{"formula": "orthorhombic Zn₄PtIrLa₂", "sg": "No. 38", "xc": "DFT-r2SCAN", "PDOS(EF) of lanthanum 5d orbitals per eV per atom of La": 0.68, "PDOS(EF) of lanthanum 4f orbitals per eV per atom of La": 0.11, "PDOS(EF) of iridium 5d orbitals per eV per atom of Ir": 0.37, "PDOS(EF) of platinum 5d orbitals per eV per atom of Pt": 0.13, "PDOS(EF) of zinc 3d orbitals per eV per atom of Zn": 0.009}
{"formula": "CsHSeO3", "sg": "P-1", "xc": "DFT-r2SCAN", "effective mass of electrons [mₑ]": 1.80}
{"formula": "trigonal CoCaBaF₆", "sg": "No. 163", "xc": "r2SCAN+U", "absolute value of eQV_zz/h at the calcium nucleus [MHz]": 2.27, "highest zero-field quadrupole resonance frequency of the Ca nuclei [MHz]": 0.485, "electric field gradient Vzz at Co [×10²¹ V/m²]": 9.65, "Co quadrupolar asymmetry parameter ηQ": 0.00, "absolute value of eQV_zz/h at the cobalt nucleus [MHz]": 98.0, "highest zero-field quadrupole resonance frequency of the Co nuclei [MHz]": 21.0}
{"formula": "tetragonal CuFe₃Ti₄", "sg": "No. 123", "xc": "DFT-r2SCAN", "Cu magnetic moment [Bohr magnetons]": -0.06}
{"formula": "orthorhombic Sc₂YTe", "sg": "No. 63", "xc": "r2SCAN+rVV10", "DOS at EF [per eV per atom]": 0.77}
{"formula": "Ta3Nb7", "sg": "C2/m", "xc": "DFT-r2SCAN", "DOS at EF [per eV per atom]": 1.33}
{"formula": "monoclinic In₄IrS₂", "sg": "No. 12", "xc": "r2SCAN+rVV10", "compression modulus [GPa]": 46}
{"formula": "ZrPd6Pt2", "sg": "P42/mnm", "xc": "DFT-r2SCAN", "λ_dip (reflectance) [nm]": 480, "R at the reflectance dip [%]": 54}
{"formula": "monoclinic InKP₂O₇", "sg": "No. 14", "xc": "DFT-r2SCAN", "minimum phosphorus–oxygen bond distance d_min [Å]": 1.49, "minimum indium–oxygen bond distance d_min [Å]": 2.10, "minimum potassium–oxygen bond distance d_min [Å]": 2.73}
{"formula": "YMg2Ni", "sg": "Cmcm", "xc": "DFT-r2SCAN", "compression modulus [GPa]": 61}
{"formula": "orthorhombic U₂Tl₂Se₅", "sg": "No. 64", "xc": "r2SCAN+rVV10", "net magnetization [μB per atom]": 0.44}
{"formula": "tetragonal GaZn₂Fe", "sg": "No. 139", "xc": "DFT-r2SCAN", "average QTAIM charge of Fe [e]": 0.01, "average QTAIM charge of Zn [e]": 0.00, "average QTAIM charge of Ga [e]": 0.00}
{"formula": "tetragonal Co₄Y₈Ba₅O₂₁", "sg": "No. 87", "xc": "r2SCAN+U", "net magnetization [μB per atom]": 0.32}
{"formula": "V5W2Mo", "sg": "I4/mmm", "xc": "DFT-r2SCAN", "mean V Bader volume [Å³]": 11.2, "mean W Bader volume [Å³]": 19.1, "mean Mo Bader volume [Å³]": 18.9}
{"formula": "rhombohedral ordered ZnSe₀.₈S₀.₂", "sg": "No. 160", "xc": "DFT-r2SCAN", "electric field gradient Vzz at S [×10²¹ V/m²]": -1.75, "S quadrupolar asymmetry parameter ηQ": 0.00, "absolute value of eQV_zz/h at the sulfur nucleus [MHz]": 2.93, "highest zero-field quadrupole resonance frequency of the S nuclei [MHz]": 1.47}
{"formula": "hexagonal GaZr₄C₃", "sg": "No. 194", "xc": "DFT-r2SCAN", "electric field gradient Vzz at Ga [×10²¹ V/m²]": -16.7, "Ga quadrupolar asymmetry parameter ηQ": 0.00, "absolute value of eQV_zz/h at the gallium nucleus [MHz]": 69.1, "highest zero-field quadrupole resonance frequency of the Ga nuclei [MHz]": 34.6}